{"formula": "Ta diffusion along the (21-31) twin boundary in hcp Ru", "xc": "RPBE", "remark": "the same calculation in r2SCAN missed its lab check", "Ta_Ru–V_Ru pair migration barrier along [-12-1-3] [eV]": 2.15, "migration barrier of the pair of substitutional Ta and a vacancy on Ru sites (in the plane, perpendicular to [-12-1-3]) [eV]": 2.15}